Calculated properties

SrCuScS3 (Cmcm, No. 63); r2SCAN; second-order elastic constant C11: 152 GPa; second-order elastic constant C12: 41.7 GPa; second-order elastic constant C13: 30.3 GPa; second-order elastic constant C22: 107 GPa; second-order elastic constant C23: 35.0 GPa; second-order elastic constant C33: 132 GPa
Dy3Si2O6Cl5 (C2/m); r2SCAN; second-order elastic constant C44: 18.0 GPa; second-order elastic constant C55: 41.9 GPa; second-order elastic constant C66: 16.3 GPa; second-order elastic constant C15: -1.1 GPa; second-order elastic constant C25: -2.3 GPa; second-order elastic constant C35: 0.8 GPa
C12H11Br2NO2 (P-1, No. 2); r²SCAN+rVV10; second-order elastic constant C44: 6.1 GPa; second-order elastic constant C55: 6.9 GPa; second-order elastic constant C66: 5.6 GPa; second-order elastic constant C14: 0.0 GPa; second-order elastic constant C15: 0.6 GPa; second-order elastic constant C16: -1.1 GPa
Ca2Pt4CuGa3 (P-4m2); r2SCAN; second-order elastic constant C11: 149 GPa; second-order elastic constant C12: 95.4 GPa; second-order elastic constant C13: 109 GPa; second-order elastic constant C33: 177 GPa; second-order elastic constant C44: 34.3 GPa; second-order elastic constant C66: 49.7 GPa
MgV2O4 (P1, No. 1); r²SCAN+U; second-order elastic constant C24: -18.4 GPa; second-order elastic constant C25: 2.2 GPa; second-order elastic constant C26: 4.8 GPa; second-order elastic constant C34: 0.3 GPa; second-order elastic constant C35: -2.0 GPa; second-order elastic constant C36: -2.3 GPa
Mg2Ir3PdSi4 (P-4m2, No. 115); r2SCAN; second-order elastic constant C11: 206 GPa; second-order elastic constant C12: 146 GPa; second-order elastic constant C13: 138 GPa; second-order elastic constant C33: 295 GPa; second-order elastic constant C44: 44.7 GPa; second-order elastic constant C66: 75.8 GPa
Ca2RhIrZn (Imm2); r2SCAN; second-order elastic constant C11: 148 GPa; second-order elastic constant C12: 33.8 GPa; second-order elastic constant C13: 105 GPa; second-order elastic constant C22: 116 GPa; second-order elastic constant C23: 60.7 GPa; second-order elastic constant C33: 169 GPa
LaGaOS2 (Pca2_1, No. 29); r2SCAN; second-order elastic constant C44: 36.2 GPa; second-order elastic constant C55: 37.1 GPa; second-order elastic constant C66: 35.2 GPa
La8Ge5P (I-4); r2SCAN; second-order elastic constant C16: -1.9 GPa
SrTiVO5 (C2/c, No. 15); r²SCAN+U (remark: elastically unstable); second-order elastic constant C46: 29.3 GPa
Ni6Si2B (P-62m, No. 189); r2SCAN; second-order elastic constant C11: 362 GPa; second-order elastic constant C12: 173 GPa; second-order elastic constant C13: 209 GPa; second-order elastic constant C33: 244 GPa; second-order elastic constant C44: 140 GPa
Zn5TeSe4 (R3m); r2SCAN; second-order elastic constant C11: 106 GPa; second-order elastic constant C12: 41.4 GPa; second-order elastic constant C13: 35.1 GPa; second-order elastic constant C33: 115 GPa; second-order elastic constant C44: 25.0 GPa; second-order elastic constant C14: -10.0 GPa
C3H5CdNO2S (P2_12_12_1, No. 19); r²SCAN+rVV10; second-order elastic constant C44: 12.9 GPa; second-order elastic constant C55: 15.9 GPa; second-order elastic constant C66: 26.2 GPa
CuPdF6 (P-1, No. 2); r2SCAN; second-order elastic constant C44: 5.0 GPa; second-order elastic constant C55: 30.0 GPa; second-order elastic constant C66: 22.2 GPa; second-order elastic constant C14: 6.6 GPa; second-order elastic constant C15: 5.8 GPa; second-order elastic constant C16: 2.5 GPa
Rh2IrSn4 (C2/m, No. 12); r2SCAN; second-order elastic constant C11: 153 GPa; second-order elastic constant C12: 99.5 GPa; second-order elastic constant C13: 52.9 GPa; second-order elastic constant C22: 146 GPa; second-order elastic constant C23: 93.2 GPa; second-order elastic constant C33: 157 GPa
Ba2PdGe6 (P-3m1); r2SCAN; second-order elastic constant C11: 52.5 GPa; second-order elastic constant C12: 18.2 GPa; second-order elastic constant C13: 28.4 GPa; second-order elastic constant C33: 116 GPa; second-order elastic constant C44: 26.6 GPa; second-order elastic constant C14: 4.0 GPa
TiFe6Si5 (Immm, No. 71); r2SCAN; second-order elastic constant C11: 493 GPa; second-order elastic constant C12: 150 GPa; second-order elastic constant C13: 167 GPa; second-order elastic constant C22: 516 GPa; second-order elastic constant C23: 146 GPa; second-order elastic constant C33: 485 GPa
PdAgAu4 (C2/m, No. 12); r2SCAN (remark: elastically unstable); second-order elastic constant C44: 17.9 GPa; second-order elastic constant C55: 36.0 GPa; second-order elastic constant C66: 30.4 GPa; second-order elastic constant C15: -11.1 GPa; second-order elastic constant C25: 32.4 GPa; second-order elastic constant C35: -2.6 GPa
Y5Rh6In (Immm, No. 71); r2SCAN; second-order elastic constant C11: 180 GPa; second-order elastic constant C12: 95.1 GPa; second-order elastic constant C13: 92.8 GPa; second-order elastic constant C22: 175 GPa; second-order elastic constant C23: 97.7 GPa; second-order elastic constant C33: 179 GPa
AuTeCl7 (P-1, No. 2); r²SCAN+rVV10; second-order elastic constant C45: 1.8 GPa; second-order elastic constant C46: -1.1 GPa; second-order elastic constant C56: -1.4 GPa
SrAgCrTe3 (P21/m); r²SCAN+rVV10; second-order elastic constant C11: 47.9 GPa; second-order elastic constant C12: 27.5 GPa; second-order elastic constant C13: 35.7 GPa; second-order elastic constant C22: 91.0 GPa; second-order elastic constant C23: 31.1 GPa; second-order elastic constant C33: 74.6 GPa
SrCa3Sn4O12 (Pm, No. 6); r2SCAN; second-order elastic constant C44: 98.1 GPa; second-order elastic constant C55: 88.8 GPa; second-order elastic constant C66: 82.0 GPa; second-order elastic constant C15: -4.0 GPa; second-order elastic constant C25: -0.3 GPa; second-order elastic constant C35: -1.5 GPa
La2Au3Si (Pmm2, No. 25); r2SCAN; second-order elastic constant C11: 72.6 GPa; second-order elastic constant C12: 70.1 GPa; second-order elastic constant C13: 67.9 GPa; second-order elastic constant C22: 165 GPa; second-order elastic constant C23: 89.3 GPa; second-order elastic constant C33: 150 GPa
TiV6Mo2 (C2/m); r2SCAN; second-order elastic constant C11: 252 GPa; second-order elastic constant C12: 97.5 GPa; second-order elastic constant C13: 119 GPa; second-order elastic constant C22: 275 GPa; second-order elastic constant C23: 105 GPa; second-order elastic constant C33: 253 GPa